{"compound": "dissociation step *RuH(PF2)2(PF3) → *RuH(PF2)(PF3) + *PF2 on the (0001) facet of Ru", "method": "rev-vdW-DF2", "remark": "this method puts whole depositions too far uphill", "energy change of the surface reaction, each species adsorbed on its own [eV]": 0.24}
{"compound": "otherwise H-terminated AlN(0001)", "system": "reaction Al(CH3)3(g) + NH2* → NH(Al(CH3)2)* + CH4(g) (exchange with a surface group; the two bonds swap partners) at a surface Al atom, 0.75 ML H coverage, H on an adjacent Al, 1.00 nm² surface cell", "method": "HSE06-D3(BJ)//r2SCAN+rVV10", "remark": "not checked against measurements; the surface rearranged as it relaxed", "reaction energy ΔE, separated reactants → separated products [eV]": -1.81}
{"compound": "porous organosilicate glass (SiCOH) with two methyl groups to three Si (modelled as Si27C18O45H54)", "system": "reaction Si-CH3 + H2 → Si-H + CH4 of one molecule with one Si-CH3 bond, at one 1.84 Å bond picked for a low transition state, with the attacked Si bonded to 3 O and 1 C, and the leaving C to 3 H and 1 Si at angles of 110°, 111° and 111° to the bond", "method": "r2SCAN on r2SCAN+rVV10 geometries", "remark": "the same calculation in r2SCAN+rVV10 missed its lab check on reaction energies; the glass is a bond-switching model", "reaction energy ΔE (from the isolated molecule and bare glass, byproduct released as gas, negative if favorable) [eV]": -0.19}
{"compound": "bare molybdenum(110)", "system": "reaction MoCl5 → MoCl4* + Cl* at a full inhibitor layer of trimethylamine (bound by NMe3 → C3H8N* + ½ H2; 3.3 per nm²), less one molecule per cell,, cell footprint 1.54 nm²", "method": "r2SCAN+rVV10", "remark": "not checked against measurements; other bonds change too", "reaction energy to the adsorbed products, relative to the separated reactants [eV]": -7.20}
{"compound": "a-HfO2 (6.7 OH/nm²)", "system": "reaction O-[C6H11]* + MoCl5 → O-MoCl4* + [C6H11]Cl at a full inhibitor layer of 3-hexyne (bound by hexyne + H* → C6H11*; 2.5 per nm²), cell footprint 1.19 nm²", "method": "rev-vdW-DF2//r2SCAN+rVV10", "remark": "not checked against measurements; one patch of a glass that a learned potential made; the separated products may be too high", "overall reaction energy, separated reactants to separated products [eV]": -0.43}
{"compound": "dissociation of adsorbed SiCl into adsorbed Cl and Si on the Ni-terminated δ-Ni2Si(100) surface (lattice parameters b < a < c)", "method": "optB88-vdW//rev-vdW-DF2", "remark": "not checked against measurements; the surface itself rearranges", "energy change of the surface reaction, each species adsorbed on its own [eV]": -0.17}
{"compound": "the reaction Al(CH3CH(CH2)CH3)I2* → Al(CH3CH(CH2)CH3)I* + I* on Al-terminated θ-CuAl2(001)", "method": "rev-vdW-DF2", "remark": "this method puts whole depositions too far uphill", "energy change of the surface reaction, each species adsorbed on its own [eV]": 0.08}
{"compound": "the reaction SiClF3* → SiClF2* + F* on Si-terminated NbSi2(10-12)", "method": "r2SCAN+rVV10//rev-vdW-DF2", "remark": "not checked against measurements", "energy change of the surface reaction, each species adsorbed on its own [eV]": -0.34}
{"compound": "reaction chd* → cyclo[CH2CHCHCHCHCH]* + H* on Al-terminated γ-TiAl(110)", "system": "chd: 1,3-cyclohexadiene", "method": "RPBE//rev-vdW-DF2", "remark": "not checked against measurements", "energy change of the surface reaction, each species adsorbed on its own [eV]": -0.10}
{"compound": "the reaction CH2OH* → CHOH* + H* on Si-terminated IrSi(011) (axes b < a < c)", "method": "rev-vdW-DF2", "remark": "not checked against measurements", "energy change of the surface reaction, each species adsorbed on its own [eV]": 0.16}
{"compound": "Rh(111) with 6.0×10¹⁴ Cl/cm² on its terrace", "system": "etch step *RhCl + *Cl → RhCl2(g) (the Rh is an adatom, and takes Cl from the terrace), simulation cell with a 0.99 nm² cross-section parallel to the surface", "method": "r2SCAN+rVV10", "remark": "not checked against measurements; another form of the site takes a further ligand with no barrier; other bonds change too; r2SCAN+rVV10's magnetism here may be an artefact; the open-shell product is less sure", "ΔE_rxn (to separated products) [eV]": 3.08}
{"compound": "H atom transfer from adsorbed CH3CH2CH2 to the Si-terminated NiSi2(111) surface, leaving CH3CH2CH*", "method": "rev-vdW-DF2", "remark": "not checked against measurements", "energy change of the surface reaction, each species adsorbed on its own [eV]": 0.98}